asymmetric 21.8° grain boundary (1 -5 3)/(1 -17 5) (Σ21) in fluorite NiSi2
functional: DFT-r2SCAN
r_max of the interstitial voids (to the nearest nucleus): 2.47 Å

hcp Ru (22-47)[1-100] symmetric tilt grain boundary
functional: DFT-r2SCAN
r_max of interstitial sites (site centre to nearest nucleus): 2.26 Å

Σ27 (115)[1-10] symmetric tilt grain boundary in rock-salt TiN
functional: DFT-r2SCAN
r_max of interstitial sites (site centre to nearest nucleus): 2.54 Å

Σ13 (001) twist grain boundary in fcc Ir
functional: DFT-r2SCAN
r_max of interstitial sites (site centre to nearest nucleus): 2.10 Å

(774)[1-10] symmetric tilt CSL boundary (Σ = 57) in BCC Mo
functional: DFT-r2SCAN
r_max of interstitial sites (site centre to nearest nucleus): 2.14 Å

Σ11 (332)[1-10] symmetric tilt grain boundary in CsCl-type NiAl
functional: DFT-r2SCAN
r_max of interstitial sites (site centre to nearest nucleus): 1.89 Å

the Σ27 (552)[1-10] symmetric tilt grain boundary in CsCl-type RuAl
functional: DFT-r2SCAN
r_max of interstitial sites (site centre to nearest nucleus): 2.10 Å

(41-54) TB in WC-type MoP
functional: DFT-r2SCAN
r_max of interstitial sites (site centre to nearest nucleus): 2.21 Å

Σ51 (772)[1-10] symmetric tilt grain boundary in bcc Ta
functional: DFT-r2SCAN
remark: may depend on the cell's size
r_max of interstitial sites (site centre to nearest nucleus): 2.19 Å

(334)[1-10] STGB in β-Sn
functional: DFT-r2SCAN
remark: r2SCAN puts another bulk phase lower; a lower structure may exist; the boundary is a wide layer
r_max of interstitial sites (site centre to nearest nucleus): 2.88 Å

Σ49 (853)[-111] symmetric tilt grain boundary in fcc Cu
functional: DFT-r2SCAN
r_max of interstitial sites (site centre to nearest nucleus): 1.98 Å

[001] symmetric tilt GB Σ13(510) of bcc-W
functional: DFT-r2SCAN
r_max of interstitial sites (site centre to nearest nucleus): 2.35 Å

asymmetric 81° grain boundary (4 -1 -3)/(2 -1 -15) in D023 Al3Zr
functional: DFT-r2SCAN
r_max of the interstitial voids (to the nearest nucleus): 2.37 Å

Σ3 (55-1)//(117) asymmetric [1-10] tilt grain boundary in cubic diamond Si
functional: DFT-r2SCAN
remark: may depend on the cell's size
r_max of interstitial sites (site centre to nearest nucleus): 2.94 Å

symmetric tilt boundary Σ99 (771)[1-10] in Rh (fcc)
functional: DFT-r2SCAN
remark: a lower structure may exist; may depend on the cell's size
r_max of interstitial sites (site centre to nearest nucleus): 2.08 Å

(032) twin in C54 TiSi2, taking a as the shortest and c as the longest cell axis
functional: DFT-r2SCAN
r_max of interstitial sites (site centre to nearest nucleus): 2.05 Å

planar defect with a translation vector near [0.34 -0.32 0.29] derived from the (1 2 1) anti-phase boundary of shift 1/2[1 -1 1] in IrAl with the CsCl structure
functional: DFT-r2SCAN
remark: it slid to another displacement vector as it relaxed
r_max of the interstitial voids (to the nearest nucleus): 1.93 Å

Σ11 (113)[1-10] symmetric tilt grain boundary in L12 Al3Sc
functional: DFT-r2SCAN
r_max of interstitial sites (site centre to nearest nucleus): 2.23 Å